Q: What does mBEEF give for monoclinic ScBiO4 (C2/c, #15) (remark: doubtful: it includes the strain energy of another functional's geometry)?
A: The formation energy is -2.10 eV per atom.